[r2SCAN+rVV10] a free-standing (111) film of 3 cation layers cut from polar orthorhombic (Pca21) ZrO2, polar axis c, in-plane lattice relaxed, with areas as cut, bare, faces named by its polarization as cut (remark: not checked against measurements; the film left that phase as it relaxed, and what it became depends on the search; the k-mesh can miss a band edge): ionization potential of the positively poled surface = 7.43 eV, IE of the P⁻ face = 7.43 eV, electron affinity (positive polarization face) = 2.93 eV, electron affinity χ of the negatively poled surface = 2.93 eV, computed VBM–CBM gap (counting any surface states) = 4.50 eV
[r2SCAN+rVV10] antipolar Pbca HfO2 (100) slab in vacuum (6 cation layers), each surface loses 1 O per 26 Å² cell and gains 2 Cl per O lost, hkl referred to a 10.0 × 5.2 × 5.0 Å cell (remark: the same calculation in HSE06 missed its lab check; the k-mesh can miss a band edge): bulk-referenced ionization potential (average of the two surfaces) = 9.04 eV